Calculated properties

[LDA] orthorhombic Cr2Pd3Pt3 (Fmmm), no spin (remark: doubtful: it includes the strain energy of another functional's geometry): total energy with respect to the ferromagnetically initialized calculation = 588.1 meV per Cr atom
[AM05] monoclinic Cr2Pd3Pt5 (Pm), no spin (remark: doubtful: it includes the strain energy of another functional's geometry): total energy with respect to the ferromagnetically initialized calculation = -21.01 meV per Cr atom
[GAM] cubic BaSrCrNbO6 (F-43m), no spin: total energy with respect to the ferromagnetically initialized calculation = 1790 meV per Cr atom
[LDA] tetragonal CrPd8 (I4/mmm), no spin (remark: doubtful: it includes the strain energy of another functional's geometry): total energy with respect to the ferromagnetically initialized calculation = 246.1 meV per Cr atom
[r²SCAN-L] tetragonal LaCrCl2F4 (I4/mmm), spins alternating (001) planes (remark: doubtful: it includes the strain energy of another functional's geometry): total energy with respect to the ferromagnetically initialized calculation = -0.04 meV per Cr atom
[optB86b-vdW] tetragonal YLuCr2O8 (I-4m2), no spin (remark: doubtful: it includes the strain energy of another functional's geometry): total energy with respect to the ferromagnetically initialized calculation = 155.4 meV per Cr atom
[r²SCAN-L] tetragonal CrAu6In (P4/mmm), spins alternating (001) planes (remark: doubtful: it includes the strain energy of another functional's geometry): total energy with respect to the ferromagnetically initialized calculation = -38.37 meV per Cr atom
[GAM] rhombohedral Cr5Al2CN2 (R-3m), no spin (remark: doubtful: it includes the strain energy of another functional's geometry): total energy with respect to the ferromagnetically initialized calculation = 248.7 meV per Cr atom